crystal & symmetry & case & theory & remark & result \\
\hline
monoclinic InRbP(010) slab & C2/m & 8.3 Å film & r2SCAN & - & electron affinity (EA) 1.90 eV \\
rhombohedral ZrHf$_{6}$CN$_{6}$ & R3m & neutral missing nitrogen atom (site 6 of 6), 42-atom cell, from the pure elements & HSE06 & doubtful: it includes the strain energy of another functional's geometry & defect formation enthalpy ΔH$_{f}$ 3.23 eV \\